## Cd2Mg3ZnS6 [Cm]
r2SCAN meta-GGA results
cell volume per atom: 23 Å³ per atom

## NbAu [P4/mmm]
HSE06 hybrid DFT results
cell volume per atom: 17 Å³ per atom

## Tl3In2P3S3 [Pmm2]
r2SCAN meta-GGA results
mass density: 5.586 g/cc
⟨d_NN⟩: 2.509 Å
lattice parameter along the a axis: 4.167 Å
b-axis lattice constant: 12.52 Å
c-axis length: 5.882 Å
mean separation ⟨d⟩ between indium and its 4 closest neighbors: 2.535 Å

## Na2LiRhH6 [P-3m1], ε_biax = +0.8% in the (0001) plane
HSE06 hybrid DFT results
cell volume per atom: 12 Å³ per atom

## CsSnAlF6 [P1]
r2SCAN meta-GGA results
remark: doubtful
compression modulus: 24 GPa

## NaRuF6 [R-3], -0.5% biaxial strain in the (0001) plane
DFT (PBEsol) results
remark: doubtful: it relaxed to a cell whose proportions differ from the given one's by over 8%
theoretical bandgap: 1.2 eV

## Cd6S5Se [P31m]
DFT (PBEsol) results
hole conductivity effective mass (directional harmonic mean): 0.295 m₀
shear modulus (VRH average): 16.89 GPa
Young's modulus E in the Hill approximation: 46.30 GPa
elastic constant C11: 83.39 GPa
elastic constant C12: 50.85 GPa

## LuCu2GaS4 [I-4]
PET-OMat-S (machine-learned potential) results
shear modulus (VRH average): 18.11 GPa
Young's modulus E in the Hill approximation: 50.10 GPa
elastic constant C11: 85.29 GPa
elastic constant C12: 62.03 GPa
elastic constant C13: 64.10 GPa
elastic constant C33: 95.62 GPa

## Li2RaGeSe4 [I-42m], ε_biax = +1.6% in the (001) plane
r2SCAN+D3(BJ)-ATM results
strain-induced change in total energy: 2.852 meV/atom
mean in-plane stress (negative in compression): 1.069 GPa

## MgFe2O3 [Immm]
HSE06 hybrid DFT results
remark: doubtful: this method may have relaxed the cell to another structure than the given one
theoretical bandgap: 2.1 eV

## AgF2H [P63/mmc], +1.5% [1-100]/[0001] shear strain
r2SCAN+D3(BJ) results
remark: without LO-TO splitting
highest phonon wavenumber at q = 0 (without LO–TO splitting): 2063 cm^-1

## alpha-Ta2C [P-3m1]
vdW-DF-C09 results
theoretical bandgap: 0.0 eV
lab value: band gap = 0 eV (a metal, no gap)